DFT results

[DFT (r2SCAN)] wurtzite CdO(21-30) surface: specific surface energy = 0.9 J/m^2; vs experimental value: CdO (Fm-3m): mean surface energy = 0.5 J/m² (rough surface enthalpy from heat of dissolution of powder, heat of solution calorimetry)
[Boltzmann equation in r2SCAN] BaSiO3 (space group R-3m): ratio of coherence conductivity κc to total lattice thermal conductivity κL at 300 K (BTE with the r2SCAN functional) = 15.21 %, maximum-to-minimum directional phonon thermal conductivity ratio at 300 K from the r²SCAN functional = 1.77, smallest principal value of the lattice thermal conductivity tensor at 300 K calculated with the r²SCAN functional = 3.32 W/mK, mean fractional phonon linewidth ⟨Γ/ω⟩ at T = 300 K from r²SCAN = 5.4 %, orientation-averaged phonon thermal conductivity at 300 K from r²SCAN Boltzmann transport calculations = 4.17 W/mK